{"formula": "K2Na2OICl", "sg": "I4mm", "xc": "LDA", "remark": "doubtful: it includes the strain energy of another functional's geometry", "excess enthalpy over a mechanical mixture of I4/mmm K2Na2OI2 and I4/mmm K2Na2OCl2 [meV/atom]": 13.09}